1. melt-quenched amorphous InGaZnO4 (quench rate 3 K/ps), Ga atom (bonded to 5 O; to 4 O without the defect; 2.34 Å from the defect) at interstitial H (charge +1; as a hydroxyl; nearest metals Ga at 2.3 Å, Ga at 2.7 Å, In at 2.8 Å, Zn at 2.9 Å and In at 3.0 Å): LAK on r²SCAN geometries (remark: such values missed their lab check; a learned potential made the glass; includes a lasting rearrangement of the glass) C_Q(⁷¹Ga) -16.8 MHz